{"compound": "InGaZnO4 (amorphous, quench rate = 270 K/ps)", "system": "Ga atom (bonded to 4 O; 3.84 Å from the defect) at interstitial H (charge -1; as a hydroxyl; nearest metals Zn at 2.5 Å, In at 2.7 Å, Ga at 2.9 Å, In at 3.0 Å and In at 3.0 Å)", "method": "DFT-r2SCAN", "remark": "not checked against measurements; a learned potential made the glass; it may ionize in a larger cell; metals trap two of the electrons, and in HSE06 such forms are almost never as stable as charge +1; without the cell's charged background, about 0.2 eV higher per unit of positive charge; with the core hole its sign may differ", "initial-state Ga 1s binding-energy shift (relative to its element's mean in the defect-free film) [eV]": -0.18, "initial-state Ga 1s binding-energy shift (relative to the same atom without the defect) [eV]": -0.04}